First-principles data

BaSr2TiO5 [Immm] by r2SCAN → rms displacement at 298 K (Ba, a) 0.109 Å, rms displacement at 298 K (Ba, b) 0.097 Å, rms displacement at 298 K (Ba, c) 0.089 Å, rms displacement at 298 K (Sr, a) 0.077 Å, rms displacement at 298 K (Sr, b) 0.075 Å, rms displacement at 298 K (Sr, c) 0.066 Å
Mg2ZnN2 [I4/mmm], negative charge carriers (e⁻) by r²SCAN + SOC (remark: The undoped crystal's own electrons and holes change the coefficient by 10 μV/K or more up to 10¹⁸ per cm³ at 600 K and up to 10¹⁹ at 900 K, and the second set's often at heavier doping and lower temperature too. Those values hang on the gap, and on giving electrons and holes the same relaxation time. r2SCAN usually makes a gap too narrow. HSE06 gives these bands a gap of 1.33 eV) → Seebeck coefficient at 900 K (doping 1e+18 per cm³) -190 μV/K, Seebeck coefficient at 900 K (doping 1e+19 per cm³) -380 μV/K, Seebeck coefficient at 900 K (doping 1e+20 per cm³) -268 μV/K, Seebeck coefficient at 900 K (doping 1e+21 per cm³) -108 μV/K
LaBSe3 [Pna21] by r2SCAN → highest polar longitudinal frequency 765 cm-1
YBi3V4O16 [C222], free holes by HSE06 + SOC → Seebeck coefficient at 300 K (doping 1e+18 per cm³) 640 μV/K, Seebeck coefficient at 300 K (doping 1e+19 per cm³) 442 μV/K, Seebeck coefficient at 300 K (doping 1e+20 per cm³) 248 μV/K, Seebeck coefficient at 300 K (doping 1e+21 per cm³) 71 μV/K